Nb3Au (Pm-3n)
functional: vdW-DF-cx
density of electronic states g(E) within roughly 0.2 eV on either side of the Fermi level: 1.449 states/eV per atom

As2BiHf3Ru3 (P3, No. 143), (0001)-plane biaxial strain: +1.5%
functional: PBE
density of electronic states g(E) within roughly 0.2 eV on either side of the Fermi level: 0.552 states/eV per atom

AgGaSeTe (Cm, No. 8), in the unit cell of InGaSeTe
functional: LDA
density of electronic states g(E) within roughly 0.2 eV on either side of the Fermi level: 0.558 states/eV per atom
mean Fermi speed: 4.691 10⁵ m/s

SSe3VZr (P3m1, No. 156)
functional: PBE+D3(BJ)
density of electronic states g(E) within roughly 0.2 eV on either side of the Fermi level: 0.345 states/eV per atom
spin polarisation near the Fermi level: 57.22 %
maximum atom-resolved spin moment: 1.132 Bohr magnetons

WC-type HfN
functional: LDA
density of electronic states g(E) within roughly 0.2 eV on either side of the Fermi level: 0.719 states/eV per atom
mean Fermi speed: 3.578 10⁵ m/s
ΔE relative to the B1 phase: 408.2 meV atom⁻¹

CuPt3 (Pmmm, No. 47), pressure: 10 GPa
functional: LAK
density of electronic states g(E) within roughly 0.2 eV on either side of the Fermi level: 1.226 states/eV per atom

Cs2PbBrI5 (I4mm)
functional: PBE
remark: doubtful
density of electronic states g(E) within roughly 0.2 eV on either side of the Fermi level: 0.303 states/eV per atom

MoNbS3 (P21/m, No. 11)
functional: PW91
density of electronic states g(E) within roughly 0.2 eV on either side of the Fermi level: 0.352 states/eV per atom

ordered FeS0.75Te0.25 (P4mm, No. 99), +3% biaxial strain in (001), no Poisson relaxation
functional: PBE+D3(BJ)
remark: doubtful
density of electronic states g(E) within roughly 0.2 eV on either side of the Fermi level: 0.623 states/eV per atom
energy difference ΔE with respect to the unstrained lattice: 19.44 meV atom⁻¹
average in-plane stress (σxx + σyy)/2 (tensile > 0): 6.110 GPa

Pt2Ni2GeSi3 (Pm), -0.8% biaxial strain in the (100) plane
functional: PBE
density of electronic states g(E) within roughly 0.2 eV on either side of the Fermi level: 0.345 states/eV per atom
average in-plane stress (σxx + σyy)/2 (tensile > 0): -2.108 GPa

RuW7 (Im-3m, No. 229), uniaxially strained by +1.6% along [111]
functional: PBEsol
density of electronic states g(E) within roughly 0.2 eV on either side of the Fermi level: 0.701 states/eV per atom
energy difference ΔE with respect to the unstrained lattice: 4.385 meV atom⁻¹
σ_uniaxial (tensile > 0): 5.886 GPa

ErGa3 (Pm-3m, No. 221), pressure: 5 GPa
functional: PBEsol
density of electronic states g(E) within roughly 0.2 eV on either side of the Fermi level: 2.256 states/eV per atom
mean Fermi speed: 1.278 10⁵ m/s
spin polarisation near the Fermi level: -86.87 %
maximum atom-resolved spin moment: 2.509 Bohr magnetons

Al2AsGa3Sb4 (R3m, No. 160)
functional: PBE
remark: doubtful
density of electronic states g(E) within roughly 0.2 eV on either side of the Fermi level: 0.029 states/eV per atom

MoSi2-type Ti2Pd (I4/mmm)
functional: rev-vdW-DF2
density of electronic states g(E) within roughly 0.2 eV on either side of the Fermi level: 0.652 states/eV per atom
mean Fermi speed: 4.017 10⁵ m/s

ordered Ni3Ge0.5Si0.5 (P4/mmm, No. 123), uniaxially strained by -1% along [001]
functional: PBE
remark: doubtful
density of electronic states g(E) within roughly 0.2 eV on either side of the Fermi level: 0.487 states/eV per atom

AgAlLi4Pt2 (R-3m, No. 166)
functional: PBE
density of electronic states g(E) within roughly 0.2 eV on either side of the Fermi level: 0.273 states/eV per atom